HSE06 gives Au$_{4}$Mg$_{3}$Zr$_{2}$ (P$\bar{3}$m1) a volume of 19.1 Å³/atom.